First-principles data

Crystal  Space group  System  Theory  Remark  Result
rutile GeO₂  P4₂/mnm  Pᵢ, Δμi = 0 for all elements, relative to the elemental phases  HSE06  a lower state may be missing; an unsure finite-size correction; not checked against measurements  ΔHf (EF = E_VBM + Eg/2) 1.48 eV; stable charge state q at midgap EF 5 e; defect formation energy ΔHD,q (q = +5, EF = EV) -8.04 eV
ZrO₂  Pca2₁  Y_Zr, Δμi = 0 for all elements, relative to the elemental phases  r2SCAN with HSE06 band edges  not checked against measurements  ΔHf (EF = E_VBM + Eg/2) 0.57 eV; stable charge state q at midgap EF -1 e